Simulation summary

GeZrO$_{3}$ in R3m was studied in HSE06+BSE, where its lowest direct exciton binding energy equals 0.509 eV, its spectral position of the lowest-energy bright exciton equals 4.355 eV and its real part of the complex refractive index at 589 nm with excitonic effects equals 2.347.
Within HSE06+BSE, Mg$_{2}$C$_{3}$ in C2/m is found to have a lowest direct exciton binding energy of 0.287 eV, a spectral position of the lowest-energy bright exciton of 2.809 eV, a reflectivity R(λ = 589 nm) of 23.96 % and a refractive index at 589 nm of 2.918.
Within HSE06+BSE, BaZnO$_{2}$ in R$\bar{3}$m is found to have a lowest direct exciton binding energy of 1.648 eV, a spectral position of the lowest-energy bright exciton of 3.463 eV, a photon energy at which the absorption coefficient reaches 10 μm⁻¹ of 3.331 eV, a reflectivity R(λ = 589 nm) of 10.63 % and a refractive index at 589 nm of 1.967.
Within HSE06+BSE, LuHBr$_{2}$ in P6$_{3}$/mmc (remark: doubtful) is found to have a lowest direct exciton binding energy of 0.485 eV and a real part of the complex refractive index at 589 nm with excitonic effects of 2.264.
A two-dimensional (2D) nanosheet of ordered Sn$_{0.5}$Ge$_{0.5}$Te was studied in HSE06+BSE, where its lowest direct exciton binding energy equals 0.368 eV and its spectral position of the lowest-energy bright exciton equals 1.077 eV.
Ba2CPNBr2 in Cm was studied in evGW0+BSE, where its lowest direct exciton binding energy equals 1.423 eV, its spectral position of the lowest-energy bright exciton equals 3.683 eV, its photon energy at which the absorption coefficient reaches 10 μm⁻¹ equals 4.094 eV, its reflectivity R(λ = 589 nm) equals 11.58 % and its refractive index at 589 nm equals 2.031.
Experimentally, BaWO4 (I41/a) has a refractive index of 1.84 (tetragonal, at 1064 nm). scheelite-type BaWO$_{4}$ was studied in HSE06+BSE, where its lowest direct exciton binding energy equals 2.076 eV, its spectral position of the lowest-energy bright exciton equals 4.645 eV and its real part of the complex refractive index at 589 nm with excitonic effects equals 1.919.
YSF in C2/m was studied in HSE06+BSE, where its lowest direct exciton binding energy equals 0.537 eV and its real part of the complex refractive index at 589 nm with excitonic effects equals 2.224.